{"compound": "Bi₂SrTe₄", "space_group": "#166", "method": "r2SCAN", "compression modulus [GPa]": 22}